surface reaction CHCHCCHCHCHCCH_ads → CHCCHCHCHCCH_ads + CH_ads over Rh(100)
functional: optB88-vdW//rev-vdW-DF2
remark: the same calculation in rev-vdW-DF2 missed its lab check
activation barrier from the adsorbed reactant: 1.27 eV